First-principles data

With PET-OMat-S (machine-learned potential), we obtain for H_{i}^0 in MnPd7 in Fm-3m (32-atom cell, Pd-rich) (remark: not the ground state) a defect formation energy of -0.08 eV.